r2SCAN+U predicts that CeBiO2Cl2 [#99] has an occupation n_6p per Bi atom of 1.3, a VBM-referenced center of mass of the occupied Bi 6p partial DOS of -5.27 eV, an occupation n_2p per O atom of 4.9, a VBM-referenced center of mass of the occupied O 2p partial DOS of -4.08 eV, an occupation n_3p per Cl atom of 5.5 and a VBM-referenced center of mass of the occupied Cl 3p partial DOS of -3.91 eV. DFT-r2SCAN predicts that Sr2PdAgP2 [#187] has a formation enthalpy of -1.00 eV/atom. r2SCAN+rVV10 predicts that Rb3Li2NpCl9 [P-3m1] has an energy above the convex hull of 19 meV atom⁻¹, a cohesive energy of the solid of 3.75 eV/atom, a crystallographic density Dx of 3.38 g/cm³ and a ΔEf with SOC of -2.253 eV/atom. DFT-r2SCAN predicts that CaEu2B10O19 [#5] has a net magnetic moment μ of 0.38 μ_B/atom. DFT-r2SCAN gives LaNiPtSn2 [#11] an unsigned quadrupole coupling constant (QCC) of Ni of 8.78 MHz and a highest nuclear quadrupole resonance frequency of nickel of 4.64 MHz. DFT-r2SCAN predicts that Sc4Pt2In5 [#10] has an elastic stiffness C11 of 138 GPa, an elastic stiffness C12 of 50.8 GPa, an elastic stiffness C13 of 58.6 GPa, an elastic stiffness C22 of 113 GPa, an elastic stiffness C23 of 56.5 GPa and an elastic stiffness C33 of 155 GPa. DFT-r2SCAN predicts that KCoRuP2 [#119] has a nearest-neighbour Co–P distance of 2.25 Å, a nearest-neighbour Ru–P distance of 2.25 Å and a nearest-neighbour K–P distance of 3.40 Å. DFT-r2SCAN gives Ni3In2S2 [R-3m] a CIELAB lightness L* of 71, a CIELAB a* of -2, a CIE 1976 b* coordinate of 4 and a C*ab of 4.